Calculated properties

With rev-vdW-DF2, we obtain for the dissociation of adsorbed W(CH<sub>3</sub>)<sub>6</sub> into adsorbed W(CH<sub>3</sub>)<sub>5</sub> and CH<sub>3</sub> on the Si-terminated (112) surface of tetragonal WSi<sub>2</sub> a stretched W-C bond length in the TS geometry (bond breaking) of 2.34 Å, an abs(ν<sub>imag</sub>) at the TS, rigid slab of 265 cm⁻¹, a net Bader charge of the adsorbate at the transition state of -0.02 e and a zero-point vibrational energy correction to the forward reaction barrier of -0.03 eV.
Calculations on the band of the antisymmetric stretch of H bonded to two Si (one mode per cell) at the reacting site after the step H* + H* → H2(g) (with both atoms from the first of two neighbouring top atoms that aren't dimerised (SiH-H and SiH-H); each site atom also has an outer H) on H-covered Ge(001)-2×1, with its top layer of Si (simulation cell of 2.6 nm²) with GGA-PBEsol (remark: the product may have lower forms) yield a harmonic vibrational frequency of 1602 cm⁻¹.
Calculations on an extra Ba atom in amorphous Si3N4 (charge +2, Fermi level at mid-gap, mean over cells' lowest sites) with PBEsol on r²SCAN geometries (remark: not checked against measurements; a learned potential made the glass; the guest binds to a flaw of the glass in some cells) yield an insertion energy relative to bulk Ba of -0.98 eV and an E<sub>sol</sub> vs. isolated Ba atom of -3.09 eV.
Calculations on CH<sub>3</sub>CHC(O)CHCCHC(ads) on Ru(0001) with RPBE//rev-vdW-DF2 (remark: the same calculation in rev-vdW-DF2 missed its lab check) yield a ΔE<sub>form</sub> with CH<sub>4</sub>, H<sub>2</sub>O and H<sub>2</sub> gases as the energy reference of 8.84 eV.
Calculations on the surface reaction CH<sub>3</sub>CHCH_ads → CH<sub>3</sub>CCH_ads + H_ads on single-crystal Rh(111) with RPBE//rev-vdW-DF2 (remark: not checked against measurements) yield an energy change of the surface reaction, each species adsorbed on its own of -0.37 eV.
With transition-state theory with Eckart tunneling on ωB97M-V//ωB97X-D3(BJ), we obtain for the gas-phase ligand exchange MoH2Cp2 + AlH3 → MoH3Cp + AlH2Cp (remark: not checked against measurements; in ωB97M-V at 300 °C it's limited by the products' separation, so only an upper bound; needs a change of spin, so may be far slower) a log10 of the triplet-channel high-pressure limiting rate coefficient in cm³ molecule⁻¹ s⁻¹ at 100 °C of -37.9, a log10 of the triplet-channel high-pressure limiting rate coefficient in cm³ molecule⁻¹ s⁻¹ at 200 °C of -30.9, a log10 of the triplet-channel high-pressure limiting rate coefficient in cm³ molecule⁻¹ s⁻¹ at 300 °C of -26.3 and a log10 of the triplet-channel high-pressure limiting rate coefficient in cm³ molecule⁻¹ s⁻¹ at 400 °C of -23.0.
Calculations on the gas-phase dissociation Sn(SiMe3)Cl3 → SnCl3 + SiMe3 with PBE0-D3(BJ)//ωB97X-D3(BJ) (remark: not checked against measurements) yield an energy required to break the bond at T = 0 K of 3.05 eV.
With r²SCAN, we obtain for an In atom (bonded to 6 O at 2.09 to 2.41 Å) in amorphous InGaZnO<sub>4</sub> with a low mass density of 5.24 g cm⁻³ (quenched, defect-free, sample ID 7) (remark: such values missed their lab check, which had only other elements; a learned potential made the glass) a ¹¹⁵In quadrupole coupling C_Q (eQV_zz/h) of -213 MHz and an electric field gradient asymmetry parameter of 0.47.
Calculations on the cleavage of the Si-N bond in Si(NH<sub>2</sub>)F<sub>2</sub>-NHSiH<sub>3</sub> (a Si3N4 model cluster) by aqueous F⁻ (microsolvated by 3 extra waters, 1 mol/L etchant, associative route) with PBE0-D3(BJ)/SMD//B3LYP-D4 (remark: this method missed its lab check) yield a Gibbs energy of the seventh transition state relative to the separated reactants (Si-N breaks, 25 °C) of 24.2 kJ/mol and a free energy of the product complex with respect to the isolated reactants at 25 °C of -40.4 kJ/mol.
Calculations on molecular N<sub>2</sub> at an interstitial site in a-In-Zn-O (In:Zn atomic ratio 1:3) (site adjoining a void, optimized at q = 0 to molecular N<sub>2</sub>, one N with no M–N bond, the other with a 2.26 Å bond to Zn, ε<sub>F</sub> at the CBM, chemical potential from N<sub>2</sub> gas) with HSE06 (relaxed in HSE06) (remark: a learned potential made the glass; not checked against measurements; without dispersion; one site in one model; includes a lasting rearrangement of the glass) yield an E^f (q = 0) of 2.25 eV.
Calculations on SiH<sub>2</sub>Cl<sub>2</sub> adsorbate on hexagonal La<sub>2</sub>O<sub>3</sub>(0001) bearing 10.0 OH per nm² from hydroxylation (associative (non-dissociative) adsorption at 0.83 nm⁻²) with r²SCAN+rVV10 (remark: partly dissociated, with a bond stretched by over 18%; one of several forms of this termination; the surface is metastable, as it has a lower form; at best metastable, as a reacted form is lower in r2SCAN+rVV10; a bond of the surface opens) yield a sum of the net atomic Bader charges over the adsorbate of -0.01 e and an adsorbate-induced shift of the vacuum level of 1.25 eV.
Calculations on an O atom (in C3H9O3Si; bonded to C and O; accepting an H bond from O) of the adsorbed product of the step O-SiMe3* + O3 → O-SiMe2(CH2-OOOH)* (earlier: SiMe3(NMe2) binds at O-H and loses NMe2 as HNMe2) on α-cristobalite SiO2(101) with 4.9 single silanols per nm² (coverage 0.61 per nm²) with r²SCAN on r²SCAN+rVV10 geometries (remark: the product may have lower forms) yield a Bader atomic charge q(O) in the electronic ground state of -0.60 e, a Bader charge of O with the core hole (hole charge included) of -0.34 e and a ΔN<sub>Bader</sub> of the adsorbate (core-hole state minus ground state, overestimates charge transfer) of 0.08.